Calculated properties

Formula	Symmetry	System	Functional	Remark	Result
B4AlSb5	Imm2	-	PET-OMAD-S (machine-learned potential)	without LO-TO splitting	highest Γ-point phonon frequency 600 cm⁻¹
TaNb2W4Al	P4/mmm	+3.6% isotropic strain within the (110) plane	r2SCAN	-	volume 17 A^3/atom